At the r2SCAN level, the (0001) surface of LuRuGe (space group P-62m) shows a surface energy of 1.98 J/m².
At the r2SCAN level, a (103) slab of Mg2Ni2H5 (space group P4/mmm) (spin polarisation off) shows a surface energy of 0.78 J/m².
According to r2SCAN, a (10-13) slab of TbPt3Zn2 (space group P6_3/mmc) has a surface energy of 1.48 J/m².
At the r2SCAN level, a (11-21) slab of YNi4Ga6 (space group P-6m2) (spin polarisation off) shows a surface energy of 1.41 J/m².